Simulation summary

When a neutral vacant Si site (next to 3 Si and 1 Sn) in Si3Ge2Sn (No. 156) (24-atom simulation cell, with respect to the elemental phases) is calculated with PET-MAD-S 1.6 (machine-learned potential), the defect formation energy is 1.75 eV. We ran PET-OMat-S (machine-learned potential) on a neutral vacant N site (site 5 of 7) in Hf5ZrTiN7 (No. 8) (42-atom simulation cell, with respect to the elemental phases) and found that its defect formation energy is 3.38 eV. We ran MACE-MPA-0 (machine-learned potential) on a neutral vacant P site (site 3 of 5) in Ga6P5As (No. 156) (48-atom simulation cell, with respect to the elemental phases) and found that its defect formation energy is 2.65 eV. We ran AM05 on a neutral Hf-on-Zr antisite in HfZrCN (R-3m) (32-atom cell, from the pure elements) (remark: doubtful: it includes the strain energy of another functional's geometry) and found that its defect formation energy is -0.10 eV.